Simulation summary

Task: estimate the DD-r²SCAN result for a defect pair of a vacant Si site and Al replacing Si (Vac_Si–Al_Si) in 4H-carborundum (on the hexagonal site of Si and the quasi-cubic site of Si, net spin 1 μB at charge 0 and 2 μB at charge -1, in a metastable form at charge 0) (remark: the same atoms are lower as another defect; may be a broken-symmetry spin state; the spin is unsure; the pair isn't bound at some charges; such barriers missed their lab check, and real ones can be far lower).
Answer: classical capture barrier from the configuration-coordinate curves (hole capture at charge -1) 0.26 eV and Marcus capture barrier (hole capture at charge -1) 0.10 eV

Q: What does HISS give for a defect pair of the H interstitial and O replacing N (H_i–O_N) in beta-trisilicon tetranitride (on the N site with 3 Si neighbours at a mean 1.74 Å, net spin 0 μB at charge -2 and 1 μB at charge -3, in a metastable form at charge -2) (remark: it has rearranged away from the named sites; one charge is never the lowest (negative U); the pair isn't bound at some charges; such barriers missed their lab check, and real ones can be far lower)?
A: The classical capture barrier from the configuration-coordinate curves (electron capture at charge -2) is 0.20 eV and the Marcus capture barrier (electron capture at charge -2) is 0.17 eV.

Q: What does DD-r²SCAN give for a defect pair of the H interstitial and Ba replacing Hf (H_i–Ba_Hf) in monoclinic hafnium(IV) oxide (net spin 1 μB at charge 0 and 0 μB at charge -1, in a metastable form at charge -1) (remark: one charge is never the lowest (negative U); the host also self-traps holes; from an extrapolated curve; such barriers missed their lab check, and real ones can be far lower)?
A: The classical capture barrier from the configuration-coordinate curves (hole capture at charge -1) is 0.09 eV.

Q: What does HISS give for C replacing O (C_O) in hafnium zirconate (Pc, no. 7) (on the O site with 2 Hf + 2 Zr neighbours at a mean 2.19 Å, net spin 1 μB at charge +5 and 0 μB at charge +4) (remark: it has rearranged away from the named sites; one charge is never the lowest (negative U); an unsure charge correction; a lower structure may be missing; such barriers missed their lab check, and real ones can be far lower)?
A: The classical capture barrier from the configuration-coordinate curves (electron capture at charge +5) is 1.28 eV and the Marcus capture barrier (electron capture at charge +5) is 0.92 eV.

Task: estimate the r2SCAN result for Y replacing Ti (Y_Ti) in anatase (titanium(IV) oxide) (net spin 2 μB at charge +1 and 1 μB at charge 0) (remark: the same atoms are lower as another defect; the carrier changes its orbital on the way; the host also self-traps holes; from an extrapolated curve; such barriers missed their lab check, and real ones can be far lower).
Answer: classical capture barrier from the configuration-coordinate curves (hole capture at charge 0) 0.17 eV and Marcus capture barrier (hole capture at charge 0) 0.17 eV

Task: estimate the DD-r²SCAN result for a defect pair of a vacant Al site and Ca replacing Al (Vac_Al–Ca_Al) in aluminium nitride (net spin 2 μB at charge +2 and 1 μB at charge +1) (remark: the same atoms are lower as another defect; such barriers missed their lab check, and real ones can be far lower).
Answer: classical capture barrier from the configuration-coordinate curves (hole capture at charge +1) 0.05 eV and Marcus capture barrier (hole capture at charge +1) 0.06 eV

Task: estimate the HISS result for S on O's site next to interstitial H in α-quartz SiO2 (P3221) (net spin 1 μB at charge 0 and 0 μB at charge -1, in a metastable form at charge -1) (remark: one charge is never the lowest (negative U); one vibration describes it poorly; such barriers missed their lab check, and real ones can be far lower).
Answer: classical capture barrier from the configuration-coordinate curves (electron capture at charge 0) 0.17 eV, Marcus capture barrier (electron capture at charge 0) 0.05 eV and Marcus capture barrier (hole capture at charge -1) 0.76 eV

Q: What does HISS give for As replacing O (As_O) in corundum (aluminum(III) oxide) (net spin 0 μB at charge +1 and 1 μB at charge 0) (remark: a lower electronic state was found; one vibration describes it poorly; such barriers missed their lab check, and real ones can be far lower)?
A: The classical capture barrier from the configuration-coordinate curves (electron capture at charge +1) is 0.98 eV and the Marcus capture barrier (electron capture at charge +1) is 0.80 eV.

Task: estimate the HISS result for a rhenium substitutional on tin in tetragonal rutile stannic oxide (net spin 0 μB at charge +3 and 1 μB at charge +2) (remark: such barriers missed their lab check, and real ones can be far lower).
Answer: classical capture barrier from the configuration-coordinate curves (electron capture at charge +3) 1.23 eV, Marcus capture barrier (electron capture at charge +3) 1.23 eV, classical capture barrier from the configuration-coordinate curves (hole capture at charge +2) 0.02 eV and Marcus capture barrier (hole capture at charge +2) 0.02 eV

Task: estimate the HISS result for Au on Si's site next to Ga on Si's site in diamond cubic Si (Fd-3m) (net spin 1 μB at charge +1 and 2 μB at charge 0) (remark: the spin is unsure; the carrier changes its orbital on the way; from an extrapolated curve; such barriers missed their lab check, and real ones can be far lower).
Answer: classical capture barrier from the configuration-coordinate curves (hole capture at charge 0) 0.04 eV

Task: estimate the HSE06 result for a defect pair of a vacant O site and Cu replacing Zn (Vac_O–Cu_Zn) in zinc monoxide (net spin 1 μB at charge 0 and 0 μB at charge -1) (remark: one charge is never the lowest (negative U); the carrier changes its orbital on the way; from an extrapolated curve; such barriers missed their lab check, and real ones can be far lower).
Answer: classical capture barrier from the configuration-coordinate curves (hole capture at charge -1) 0.22 eV

Q: What does r2SCAN give for As replacing O (As_O) in monoclinic zirconium(IV) oxide (on the O site with 3 Zr neighbours at a mean 2.09 Å, net spin 0 μB at charge +5 and 1 μB at charge +4, in a metastable form at charge +4) (remark: it has rearranged away from the named sites; one charge is never the lowest (negative U); such barriers missed their lab check, and real ones can be far lower)?
A: The classical capture barrier from the configuration-coordinate curves (electron capture at charge +5) is 0.96 eV.

Q: What does HSE06 give for a defect pair of a vacant Ga site and F replacing N (Vac_Ga–F_N) in gallium mononitride (net spin 2 μB at charge +1 and 1 μB at charge 0) (remark: the spin is unsure; the carrier moves to other atoms on the way, and a lower barrier may exist; the carrier changes its orbital on the way; such barriers missed their lab check, and real ones can be far lower)?
A: The classical capture barrier from the configuration-coordinate curves (hole capture at charge 0) is 0.41 eV and the Marcus capture barrier (hole capture at charge 0) is 0.15 eV.

Task: estimate the r2SCAN result for Ti replacing Y (Ti_Y) in cubic yttrium sesquioxide (Ia-3, no. 206) (on the Y site with 6 O neighbours at a mean 2.28 Å, net spin 0 μB at charge +1 and 1 μB at charge 0) (remark: from an extrapolated curve; such barriers missed their lab check, and real ones can be far lower).
Answer: classical capture barrier from the configuration-coordinate curves (electron capture at charge +1) 0.03 eV

Q: What does DD-r²SCAN give for P replacing O (P_O) in monoclinic gallium sesquioxide (on the O site with 4 Ga neighbours at a mean 2.01 Å, and after taking an electron on the O site with 3 Ga neighbours at a mean 1.87 Å, net spin 0 μB at charge +7 and 1 μB at charge +6) (remark: it has rearranged away from the named sites; the same atoms are lower as another defect; one charge is never the lowest (negative U); an unsure charge correction; one vibration describes it poorly; the host also self-traps holes; such barriers missed their lab check, and real ones can be far lower)?
A: The classical capture barrier from the configuration-coordinate curves (hole capture at charge +6) is 0.04 eV.

Q: What does r2SCAN give for a vacant Zr site (Vac_Zr) in zirconium(IV) silicate (I4_1/amd, no. 141) (net spin 2 μB at charge +2 and 1 μB at charge +1) (remark: the spin is unsure; from an extrapolated curve; such barriers missed their lab check, and real ones can be far lower)?
A: The classical capture barrier from the configuration-coordinate curves (hole capture at charge +1) is 0.13 eV and the Marcus capture barrier (hole capture at charge +1) is 0.13 eV.